Computed values

Crystal; Case; Method; Remark; Result
gaseous AlMe3(NH3); name: amminetrimethylaluminium; PBE0-D3(BJ)//ωB97X-D3(BJ); not checked against measurements; "IP_vert 8.67 eV; adiabatic ionization energy 7.85 eV"
isolated Si⁰–Cd⁰ atom pair; ΔE = E_pair − ΣE_atom, lowest electronic state identified; scalar-relativistic r2SCAN; not checked against measurements; "E_int at R = 1.1 Å 67.74 eV; E_int at R = 1.2 Å 43.85 eV; E_int at R = 1.3 Å 28.87 eV; E_int at R = 1.4 Å 19.14 eV; E_int at R = 1.5 Å 12.63 eV; E_int at R = 1.6 Å 8.185 eV"
amorphous In-Ga-Zn oxide (In:Ga:Zn = 1:1:2); "In atom (bonded to 4 O and 1 H; to 5 O without the defect; 1.90 Å from the defect) at an O vacancy holding two H (charge +2; as one H on metal and a hydroxyl; the missing O was bonded to 1 In and 3 Zn; nearest metals Zn at 2.0 Å, Zn at 2.0 Å, In at 2.1 Å, Zn at 2.4 Å and Zn at 3.6 Å)"; r2SCAN meta-GGA; "not checked against measurements; a learned potential made the glass; without the cell's charged background, about 0.2 eV higher per unit of positive charge; with the core hole its sign may differ"; "initial-state In 1s core-level binding energy shift relative to the In average in the defect-free film 0.49 eV; In 1s BE shift (initial state only, same atom, defective minus pristine) 0.50 eV"
bare p(2×2)-reconstructed Si₀.₅Ge₀.₅(100) surface with buckled dimers; recoil ejection of Si from the surface, kick along the outward normal to the Si atom, which has 2 Si-Ge and 1 Si-Si bonds to the surface and lies 0.90 Å below the highest atom, 1.22 nm² cell at 0 K, one trajectory after a recoil of 6.718 eV; r2SCAN molecular dynamics; -; "local moment μ_Si (within atomic spheres, t = 8.03 fs) 0.00 μB; local moment μ_Si (within atomic spheres, t = 16.8 fs) 0.23 μB; local moment μ_Si (within atomic spheres, t = 24.73 fs) 0.03 μB; local moment μ_Si (within atomic spheres, t = 35.13 fs) 0.04 μB; local moment μ_Si (within atomic spheres, t = 47.83 fs) 0.02 μB; local moment μ_Si (within atomic spheres, t = 65.32 fs) 0.46 μB"